Computed values

a single antimony adatom supported on monolayer PtSe₂ in the 1T phase was studied in r2SCAN+rVV10, where its distance to the nearest Se atom (at its lowest site) equals 2.54 Å, its height above the clean surface's outermost atom (at its lowest site) equals 1.35 Å, its Bader charge (at its lowest site) equals 0.63 e and its magnitude of its Hirshfeld spin moment (at its lowest site) equals 0.53 μB.
a single adatom of Mn on a one-layer-thick MoSe₂ sheet was studied in r2SCAN+rVV10, where its distance to the nearest Se atom (at the easiest hop's saddle) equals 2.66 Å, its height above the clean surface's outermost atom (at the easiest hop's saddle) equals 2.09 Å, its Bader charge (at the easiest hop's saddle) equals 0.59 e and its magnitude of its Hirshfeld spin moment (at the easiest hop's saddle) equals 5.33 μB.